Computed values

Crystal & Space group & System & Theory & Result \\
\hline
B4 magnesium oxide & - & - & r2SCAN meta-GGA & electron band mass 0.36 m₀ \\
NbSn₂S₅Se & P3m1, No. 156 & under uniaxial strain of -2.25% in the [11-20] direction, other dimensions fixed & r2SCAN+rVV10 & density of electronic states g(E) within roughly 0.2 eV on either side of the Fermi level 0.248 states/eV per atom; total energy per atom referenced to zero strain 5.477 meV/atom; σ_uniaxial (tensile > 0) -3.483 GPa \\